Simulation summary

Q: What does r2SCAN+rVV10 give for the band of the skeletal bend at C bonded to two C and Si (mixed with the C-C stretch of CH bonded to two C; antisymmetric Si-O stretch of O bonded to two Si; one mode per cell) at the reacting site after the step O-H* + SiPh(OMe)3 → O-SiPh(OMe)2* + MeOH on (101)-oriented alpha-cristobalite SiO<sub>2</sub> with 4.9 Q3 Si-OH surface sites per nm² (1.6 nm² per periodic cell) (remark: the product may have lower forms)?
A: The share of the named motion in the band is 20 %.

Task: estimate the r2SCAN+rVV10 result for the band of the bend of SiH bonded to three Si (mixed with the symmetric Si-C stretch of CH3 bonded to Si; 3 modes per cell) at the reacting site after the step Si-H* + SiMe3Cl → Si-SiMe3* + HCl on H-passivated Si(100)-2×1 surface made up of H–Si–Si–H dimers (1.2 nm² per periodic cell) (remark: the product may have lower forms).
Answer: share of the named motion in the band 67 %